DFT results

| formula | case | method | remark | mean absolute ¹⁷O quadrupolar coupling constant C_Q over all sites [MHz] | average absolute nuclear quadrupole coupling constant (C_Q) of ¹⁷O for the 42 sites with 3-fold metal coordination [MHz] | average absolute nuclear quadrupole coupling constant (C_Q) of ¹⁷O for the 42 sites with 4-fold metal coordination [MHz] |
|---|---|---|---|---|---|---|
| Ga-Zn-O in the amorphous phase (Ga:Zn at. ratio 1:2) | 84 O atoms, undefected host, quenched structure no. 6 | LAK on r²SCAN geometries | such values missed their lab check; a learned potential made the glass | 3.41 | 4.35 | 2.47 |